Computed values

Q: What does r2SCAN+U+rVV10 give for triclinic PbFe₇(SO₄)₈(OH)₇·H₂O in P1?
A: The computed band gap is 1.60 eV.

Task: estimate the r2SCAN+rVV10 result for trigonal Ba₂Pt in P-3m1.
Answer: rigidity modulus 6 GPa and E 16 GPa